Calculated properties

| Formula | Space group | Case | Functional | Remark | Result |
|---|---|---|---|---|---|
| amorphous oxide with a metal composition of In:Ga:Zn = 3:1:2 | - | O atom (bonded to 1 In, 1 Ga and 2 Zn at 1.97 to 2.17 Å), quenched structure 2, no defects | r2SCAN | such values missed their lab check; a learned potential made the glass | ¹⁷O quadrupolar coupling constant C_Q -2.95 MHz; asymmetry ηQ of the quadrupole coupling tensor 0.80 |
| freestanding Hf0.5Zr0.5O2 membrane with (001) faces and 4 cation layers, derived from the antipolar orthorhombic Pbca polymorph | - | Miller indices referred to a 10.0 × 5.2 × 5.1 Å cell, alternating Hf and Zr planes, clean surface | r2SCAN+rVV10 | not checked against measurements | avg. bond length of surface O (CN = 2) 2.00 Å; mean QTAIM charge of surface O with 2 nearest-neighbour cations -1.26 e; avg. bond length of surface O (CN = 3) 2.12 Å; mean QTAIM charge of surface O with 3 nearest-neighbour cations -1.32 e; avg. bond length of surface O (CN = 4) 2.23 Å; mean QTAIM charge of surface O with 4 nearest-neighbour cations -1.36 e |
| Co(0001) (clean surface) | - | reaction Ru(EtCp)(NC4H4) → Ru(EtCp)* + NC4H4* (Ru(EtCp)(NC4H4) = (ethylcyclopentadienyl)(pyrrolyl)ruthenium), 0.84 nm² supercell | r2SCAN+rVV10 | this method missed its lab check on barriers; from a constrained structure, not a true saddle | transition-state energy referenced to the reactants at infinite separation -2.05 eV |
| zinc-blende ZnSe | F-43m | C on Se's site | DD-RSH-CAM | - | no-phonon line energy for hole trapping by the defect in charge state -2 1.71 eV; relaxation energy E_rel (hole capture, initial charge -2) 0.48 eV; average phonon energy for hole capture in charge state -2 33 meV; Huang–Rhys factor (lower bound) for hole capture in the -2 charge state 14.6; classical activation barrier to radiationless hole capture at a centre of charge -2 0.80 eV; Eem (radiative h⁺ capture, initial charge -2) 1.24 eV |
| low-cristobalite SiO2(101) with 4.9 single silanol groups per square nanometre | - | reaction O-Zr(C5H5)(NMe2)2* + O3 → O-Zr(C5H5)(NMe2)(NMeCH2-OOOH)* (oxidant's insertion; following O-H* + ZrCp(NMe2)3 → O-Zr(C5H5)(NMe2)2* + HNMe2; the grafted Zr is bonded to one O of the surface), 1.63 nm² surface cell | transition-state theory on RPBE//r2SCAN+rVV10 | not checked against measurements; a lower path may exist; one determinant describes ozone poorly | log10 of the gas-surface reaction rate in s⁻¹ per free site at a reactant gas pressure of 1 Torr and 100 °C -3.7; log10 of the gas-surface reaction rate in s⁻¹ per free site at a reactant gas pressure of 1 Torr and 200 °C -2.7; log10 of the gas-surface reaction rate in s⁻¹ per free site at a reactant gas pressure of 1 Torr and 300 °C -2.0; log10 of the gas-surface reaction rate in s⁻¹ per free site at a reactant gas pressure of 1 Torr and 400 °C -1.5 |
| amorphous Si3N4 film surface with NH2 and NH site densities of 4.3 and 4.3 nm⁻², respectively | - | reaction N-H* + SiCl4 → N-SiCl3* + HCl, 1.16 nm² supercell | r2SCAN+rVV10 | not checked against measurements; its edge-sharing tetrahedra may be unusually reactive; one patch of a glass that a learned potential made; the adsorbed by-product has given its proton to another atom; the slab has a lower form | energy of the adsorbed products relative to the separated reactants -1.86 eV; product desorption energy 1.33 eV |
| surface reaction SiH2CH3_ads → CH3_ads + SiH2_ads on TaSi2(10-12), Si termination | - | - | optB88-vdW//rev-vdW-DF2 | not checked against measurements | ΔrE for separately adsorbed species 0.00 eV |
| isolated neutral Zn–In atom pair | - | head-on approach along the lowest potential curve found, at the stated c.m. energy | scalar-relativistic LDA | not checked against measurements | minimum internuclear distance at a collision energy of 1000 eV 0.626 Å; minimum internuclear distance at a collision energy of 3000 eV 0.4529 Å |
| gaseous Htfac⁺ | - | doublet, rearranged, cation of: trifluoroacetylacetone (enol) | ωB97X-D3(BJ) | - | zero-point vibrational energy 2.700 eV |
| NO adsorbed on the Si-terminated Mo5Si3(110) surface | - | - | rev-vdW-DF2 | this method missed its lab check on binding energies | adsorption Gibbs free energy ΔG_ads(T, p) at T = 200 °C and p = 10 Pa, harmonic approximation -1.55 eV; adsorption Gibbs free energy ΔG_ads(T, p) at T = 300 °C and p = 10 Pa, harmonic approximation -1.29 eV; adsorption Gibbs free energy ΔG_ads(T, p) at T = 400 °C and p = 10 Pa, harmonic approximation -1.03 eV |
| substitutional N on the O site in amorphous Ga-Zn-O (Ga:Zn = 1:2) | - | 3-fold O site, pre-defect distances 1.83/1.85 Å to Ga and 1.99 Å to Zn | HSE06 | a learned potential made the glass; not checked against measurements, and a related check on crystals missed; a single hole may be bound too weakly; one site in one model | transition level ε(+1/0) measured down from the CBM 1.55 eV; transition level ε(0/-1) measured down from the CBM 1.52 eV; transition level ε(+1/0) measured from the VBM 1.20 eV; transition level ε(0/-1) measured from the VBM 1.24 eV |
| a-HfO2 with an OH site density of 6.7 sites/nm² | - | inhibitor layer of 2,2,6,6-tetramethyl-3,5-heptanedione (enol) (bound by Hthd + OH* → C11H19O2* + H2O), 1.19 nm² supercell | r2SCAN+rVV10 | this method missed its lab check on layers' densities and losses; one patch of a glass that a learned potential made | differential adsorption reaction energy per molecule, 0 → 0.8 molecules/nm² (negative = exothermic) -0.89 eV; differential adsorption reaction energy per molecule, 0.8 → 1.7 molecules/nm² (negative = exothermic) -0.82 eV; differential adsorption reaction energy per molecule, 1.7 → 2.5 molecules/nm² (negative = exothermic) 2.05 eV |
| charge-compensated W-doped polar orthorhombic HfO2 (Pca2_1) with W on 6.25% and vacancies on 3.12% of the cation sites | - | mechanically free, single SQS configuration Hf29W2O64, uniform polarization flip, spacer layers turn polar and polar layers turn into spacers | r2SCAN+rVV10 | - | average displacement of the anions with respect to the cations 0.588 Å; path-averaged effective charge of an anion -1.96 e |
| perovskite SrTiO3 with 1 Si for Ti in 4 formula units | - | stress-free, space group P4/m | r2SCAN+rVV10 | not checked against measurements | Si effective coordination number 6; Δr_max(Si) from the ideal site 0.00 Å; average Ti–ligand bond length 1.945 Å; d_min of Ti bonds 1.906 Å; Ti effective coordination number 5.9; Δr_max(Ti) from the ideal site 0.00 Å |
| amorphous gallium-zinc oxide (1:5 Ga:Zn) | - | Zn atom (neighbours O at 1.90, 1.92 and 1.94 Å; nearest metal Zn at 2.91 Å; 2.26 Å from the defect) at an O vacancy (charge +2; the missing O was bonded to 1 Ga and 3 Zn; nearest metals Zn at 2.3 Å, Zn at 2.4 Å, Ga at 2.7 Å, Zn at 2.7 Å and Zn at 3.2 Å) | r2SCAN | not checked against measurements; a learned potential made the glass; without the cell's charged background, about 0.2 eV higher per unit of positive charge; with the core hole its sign may differ | Zn 1s binding energy shift in the initial-state approximation, relative to the Zn mean in the pristine film 1.31 eV; initial-state Zn 1s core-level binding energy shift relative to the same atom in the defect-free structure 1.15 eV |
| YAG (yttrium aluminium garnet) | - | tungsten substituting for aluminum, Wyckoff 16a site, 6-fold coordinated by O, mean neighbour distance 1.92 Å | r2SCAN with HSE06 band edges | spin-orbit coupling matters here, and is left out; less sure for a partly filled d or f shell; an unsure finite-size correction; the host's gap may be too narrow | transition level ε(+3/+2) measured from the VBM 2.55 eV; transition level ε(+3/+2) measured down from the CBM 3.71 eV |
| bare TiN(100) | - | reaction Mo(cht)(CO)3 → C10H7MoO3* + H* (by C-H scission, with the H going to the surface's N; Mo(cht)(CO)3 = tricarbonyl(cycloheptatriene)molybdenum), 1.16 nm² cell | r2SCAN+rVV10 | not checked against measurements | reaction energy with the products still adsorbed and the surface annealed, referenced to the separated reactants -0.84 eV |
| Si-doped InGaZnO4 (R3m, 25% of Zn sites substituted, 3.1×10²¹ cm⁻³) | - | Ga/Zn layer-ordered crystal, periodic neutral dopants, pristine r2SCAN cell, no SOC | HSE06 on r2SCAN geometries | not checked against measurements | ratio of doped to pristine band group velocity at the Fermi level, with supercell folding corrected for 0.99; Fermi-surface spectral weight of the unfolded band 81 %; Si band character at EF 1.5 %; projected weight of the undoped band on the atom to be replaced, at the Fermi surface 2.0 % |
| atomic Ni adsorbed on Al/Ni-terminated NiAl(110) precovered with 6.4 CH per nm² | - | surface cell area 0.94 nm² | rev-vdW-DF2 | the layer rearranges into a lower form than its reference | Bader charge on the adsorbate (net) -0.02 e; ΔΦ_ads -0.16 eV; wavenumber of the stiffest harmonic adsorbate mode 276 cm^-1 |
| gas-phase reaction SbEtCl2 → SbCl2 + Et | - | - | a collision-limit estimate on CCSD(T)//PBE0-D3(BJ) | not checked against measurements | log10 of an upper bound on the high-pressure rate constant in s⁻¹ at 200 °C -6.7; log10 of an upper bound on the high-pressure rate constant in s⁻¹ at 300 °C -2.1; log10 of an upper bound on the high-pressure rate constant in s⁻¹ at 400 °C 1.1 |
| the gas-phase protolysis MoH2Cp2 + CH3OH → MoH2(CH3O)Cp + CpH | - | - | PBE0-D3(BJ)//ωB97X-D3(BJ) | the same calculation in ωB97M-V missed its lab check on activation energies | ΔH‡(298 K) relative to separated reactants on the singlet surface 153.4 kJ/mol |
| elemental silicon | Fd-3m, no. 227 | substitutional Te on the Si site at the interstitial-type Frank partial dislocation, Burgers vector 1/3⟨111⟩, line along ⟨110⟩, fault plane (111), core structure: 5/7 ring, with every atom fourfold, one defect per 15.4 Å of line | r2SCAN | this method missed its lab check | defect–dislocation interaction energy, attraction counted as positive, Fermi energy 0.16 eV above the valence band edge 0.85 eV; defect–dislocation interaction energy, attraction counted as positive, Fermi energy 0.42 eV above the valence band edge 1.17 eV |
| InAs (space group F-43m) doped with Zn to 1.1×10²¹ cm⁻³ (6.25% substitution of In) | - | periodic impurity array (q = 0), undoped r2SCAN+rVV10 latt. params., w/o SOC | TASK on r2SCAN geometries | not checked against measurements | rigid-band Fermi energy measured downward from the valence band edge of the dopant-free host at matched hole density 0.292 eV; density of states at EF with the host bands unperturbed and EF shifted to give the same hole concentration 6.1e+21 per eV per cm³ |
| reaction Ru(EtCp)(dmpd)* → Ru(CH3C(CH)CHC(CH2)CH3)(EtCp)* + H* on Ru(0001) precovered with 10.1 H per nm² | - | 1.59 nm² cell, dmpd: 2,4-dimethylpentadienyl | optB88-vdW//rev-vdW-DF2 | the same calculation in rev-vdW-DF2 missed its lab check on clean surfaces' barriers; the search may have missed a lower arrangement of the layer | activation energy (Ea) relative to the adsorbed reactant state 0.91 eV; ETS(covered) − ETS(clean), both relative to the gas phase 0.42 eV |